Computed values

crystal & space group & theory & result \\
\hline
Ba₂RhTaO₆ & P6₃/mmc, No. 194 & r2SCAN & rate of change of the band gap with pressure 15.3 meV/GPa; computed band gap volume deformation potential -2.38 eV; computed direct-gap volume deformation potential a_V -2.38 eV; bulk modulus 156 GPa \\
SnVO(PO4) & P-1 & r²SCAN+U & rate of change of the band gap with pressure -55.7 meV/GPa; computed band gap volume deformation potential 4.34 eV; computed direct-gap volume deformation potential a_V 4.13 eV; fractional change in magnetic moment per fractional change in volume 0.06; bulk modulus 78.0 GPa \\
MoOF & C2/m, No. 12 & r²SCAN+U+rVV10 & rate of change of the band gap with pressure -8.4 meV/GPa; computed band gap volume deformation potential 0.33 eV; computed direct-gap volume deformation potential a_V 0.77 eV; fractional change in magnetic moment per fractional change in volume 0.15; bulk modulus 38.8 GPa \\
TiMnRhGa & I4̄m2, No. 119 & r2SCAN & rate of change of the band gap with pressure -2.4 meV/GPa; computed band gap volume deformation potential 0.37 eV; computed direct-gap volume deformation potential a_V 0.63 eV; fractional change in magnetic moment per fractional change in volume 0.79; bulk modulus 154 GPa \\